Crystal, Space group, Case, Theory, Remark, Result
near-interfacial V_O center in the SiO2 (amorphous)/β-Ga2O3(-201) stack, -, "1.5 Å into the amorphous SiO2 from interface 1, total charge +1, reaction: among the atoms of Si-H-Si, a step that breaks Ga-O, O-Si and Si-H and forms Ga-O, Ga-O and O-H", DFT-r2SCAN, one path at one site in one model; a more direct path may be much lower; may include a change elsewhere in the stack; not checked against measurements, "forward activation energy 2.95 eV; back-reaction barrier, E_b,rev 1.49 eV"
gaseous InMe3(CO), -, name: carbonyltrimethylindium, G0W0@ωB97X-D3(BJ)//ωB97X-D3(BJ), -, "E_B of occupied level 1 (numbered from the HOMO, degenerate levels grouped) 9.1 eV"
SiH4 on F-precovered Ir(211) (12.8 F/nm²), -, surface cell area 1.09 nm², r²SCAN+rVV10//rev-vdW-DF2, "the same calculation in rev-vdW-DF2 missed its lab check on clean surfaces; the layer rearranges into a higher form than its reference, and a lower one may exist; a pose with a barely broken bond is lower; an adsorbed state may be short-lived; it may split as it lands", E_ad (negative = bound) -1.55 eV
"α-quartz SiO2(0001) with 9.7 geminal silanols per nm², Cl-substituted at 9.7 OH sites per nm²", -, "one impact of a neutral 50 eV Ar atom, normal incidence, aimed 0.1 Å from the highest Si atom, on a line passing 1.31 Å from an Cl 1.5 Å above the top and 0.10 Å from an Si at the top, slab at 0 K, at the moment of greatest force on the projectile", PBEsol on r²SCAN geometries, "not checked against measurements; one trajectory, not a mean", potential energy relative to the slab at rest and the projectile at infinity 16.85 eV
C2/m β-Ga2O3 with 1.67% Ti substitution on the Ga sublattice (6.3×10²⁰ dopants/cm³), -, "periodically repeated neutral dopants, site with 6 O neighbors, r2SCAN lattice constants of the pristine host, no SOC", TASK on r²SCAN geometries, not checked against measurements, "average energy above E_V of the second-lowest minority-spin Ti d-derived level in the CB 6.77 eV; lowest energy of the second-lowest minority-spin Ti-d-like band in the conduction band above the valence band maximum 6.70 eV; E_max of the second-lowest minority-spin Ti d level in the CB, referenced to the valence band maximum 6.88 eV; occupation of the second-lowest minority-spin Ti d level in the CB 0.0 %; fraction on Ti of the second-lowest minority-spin Ti d level in the conduction band 62 %"
"H-saturated diamond(100)-(2×1) dimer rows, one H per dimer atom", -, "etch step (*C)2CH2 + H(g) → (*C)CH3 + *C• (H• breaking the C-C back bond; once the site has reacted with 1 H2), 1.01 nm² surface cell", ωB97M-V//r²SCAN+rVV10, not checked against measurements, ΔE_ads before reaction (negative if bound) 0.03 eV; ΔE_rxn (separated reactants → product) 0.08 eV
monoclinic ZrO2, P21/c, "Tc on Zr's site, charge 0, spin 3/2, about C1 symmetry, nucleus: Zr with 7 O at 2.05 to 2.26 Å, 3.19 Å from the atom with the most spin", DD-PBE0 on HSE06 geometries, hardly checked against measurements for such a metal; the isotropic part is numerically unsure by about 3 MHz; the isotropic part lacks core polarization, a_iso(⁹¹Zr) -6.75 MHz
β-Si3N4(0001) terminated with 6.0 NH2 and 6.0 NH groups per nm², -, "reaction N-Zr(NH2)(NMe2)2* + NH3 → N-Zr(NH2)2(NMe2)* + HNMe2 (co-reactant's ligand exchange; following N-H* + Zr(NMe2)4 → N-Zr(NMe2)3* + HNMe2 and then N-Zr(NMe2)3* + NH3 → N-Zr(NH2)(NMe2)2* + HNMe2; the grafted Zr is bonded to one NH and one NH2 of the surface), 1.50 nm² supercell", r²SCAN+rVV10, -, "E_HOMO − E_vac of the slab after the reaction step with any gaseous product removed -4.35 eV; lowest unoccupied energy level of the product slab with respect to vacuum, without any gaseous by-product -0.76 eV; change in outward dipole moment per cell from the pre-reaction to the post-reaction surface (any gaseous product removed) 0.38 e Å"
amorphous gallium-zinc oxide (1:2 Ga:Zn), -, "O atom (bonded to 1 Ga and 3 Zn at 1.85 to 2.13 Å), quenched, defect-free, sample ID 4", DFT-r2SCAN, such values missed their lab check; a learned potential made the glass, NQCC C_Q for ¹⁷O -2.27 MHz; η (EFG) 0.82
TaF5 adsorbed on Al-terminated Al3Ta(110) precovered with 7.2 CH3 per nm², -, 1.4 nm² cell, rev-vdW-DF2, an adsorbed state may be short-lived; the layer has a lower arrangement that the search missed, minimum adsorbate–surface Ta–Al distance 2.89 Å; shortest bond from adsorbate Ta to surface Ta 2.96 Å; minimum adsorbate–surface F–Al distance 1.80 Å; maximum Ta–F bond distance in the adsorbate 2.19 Å
decomposition of Si3H8* to SiH3SiH2SiH2* + H* on Co/Si-terminated CoSi(100) preloaded with 1.9 (Cp)/nm², -, surface cell area 1.56 nm², harmonic transition-state theory on rev-vdW-DF2, this method missed its lab check on clean surfaces' barriers, decadic logarithm of the reactive sticking coefficient at 300 °C in the absence of blocking by the layer 0.0
structurally distorted (100)-oriented cubic TaN with a bare surface, -, "surface N atom (bonded to 4 Ta, and to Al of the adsorbate; 0.2 Å above the adsorbate-free surface's top heavy atom) beside intact adsorbed AlEt3, 0.65 nm⁻² coverage", PBEsol ΔSCF on r²SCAN+rVV10 geometries, "its lab check passed, but had no case like this; the thin slab distorts; the surface is metastable, as it has a lower form; the slab is probably too thin, so it may be 0.4 eV off", "N 1s binding energy (referenced to the Fermi level, calibrated to one measured line) 397.96 eV; nitrogen 1s core-electron binding energy shift (ΔCEBE) from the same level in the substrate -0.68 eV"
HfO2, Pca21, "W on Hf's site, net spin 2 μB at charge 0 and 3 μB at charge -1", DFT-HSE06, such values missed their lab check, "lattice relaxation energy in charge state 0, starting from the relaxed structure of charge state -1 1.44 eV; Huang–Rhys factor for lattice relaxation after the charge-state change -1 → 0, evaluated in charge state 0 46; effective phonon frequency ħΩ for charge state 0 in the 0/-1 configuration coordinate diagram 27 meV; lattice relaxation energy in charge state -1, starting from the relaxed structure of charge state 0 1.34 eV; Huang–Rhys factor for lattice relaxation after the charge-state change 0 → -1, evaluated in charge state -1 52; effective phonon frequency ħΩ for charge state -1 in the 0/-1 configuration coordinate diagram 22 meV"
gas-phase dissociative ionization e⁻ + Mo(NCMe)2 → Mo(NCMe) + MeCN⁺ + 2 e⁻, -, NCMe: acetonitrile, r²SCAN-D4//ωB97X-D3(BJ), not checked against measurements, thermochemical threshold at 0 K 13.58 eV
a-In–Ga–Zn–O with cation ratio In:Ga:Zn = 1:3:6, -, "O atom (bonded to 1 In, 1 Ga and 2 Zn at 1.94 to 2.20 Å), quenched, defect-free, sample ID 7", DFT-r2SCAN, such values missed their lab check; a learned potential made the glass, NQCC C_Q for ¹⁷O 2.54 MHz; η (EFG) 0.83
the reaction HCOOH* → HCOO* + H* on Ru(0001) precovered with 1.3 (Cp) per nm², -, 1.59 nm² cell, optB88-vdW//rev-vdW-DF2, the same calculation in rev-vdW-DF2 missed its lab check on clean surfaces' barriers; any barrier to entering the layer is left out, "E_a,app (from the gas-phase reactant) -0.68 eV"